* Ag3AlGa2S6 (space group P31c): SG4 (remark: doubtful) conduction-band effective mass 0.35 m_e
* TiSSe, 2D slab, uniaxial strain εyy = +1%, y in-plane and ⊥ shortest lattice vector: SevenNet-l3i5 (machine-learned potential) elastic strain energy 0.604 meV atom⁻¹, uniaxial stress (tension positive) 0.553 N/m
* WCr2PtC (space group P4/mmm), +1% biaxial strain in the (001) plane: SevenNet-l3i5 (machine-learned potential) elastic strain energy 3.793 meV atom⁻¹, direction-averaged in-plane stress σip (positive for tension) 4.762 GPa
* mercury gallium bromide HgGaBr4 (space group P-1), biaxially strained by +4.5% in the (001) plane, cell otherwise fixed: r²SCAN+D3(BJ) computed lowest direct bandgap 2.841 eV